Computed values

| Compound | Space group | System | Method | Net spin moment of the cell [μB] | Largest spin moment on one atom [μB] |
|---|---|---|---|---|---|
| HfSiC2 | P-4m2 | B substituting for C, 1 in 16 | DFT (LDA) | 0.906 | 0.097 |